First-principles data

When the (10-10) surface of SrZnOSe (P6_3mc, hexagonal) is calculated with r2SCAN, the ionization energy is 5.08 eV. We ran r2SCAN on the (112) surface of SrCdF4 (I4_1/a, tetragonal) and found that its ionization energy is 8.10 eV. We ran r2SCAN+rVV10 on the (010) surface of KTbCdTe3 (Cmcm) (remark: 4f levels left out) and found that its ionization energy is 3.68 eV. When the (110) surface of La3In2Ga3O12 (Ia-3d) is calculated with r2SCAN, the ionization energy is 5.64 eV.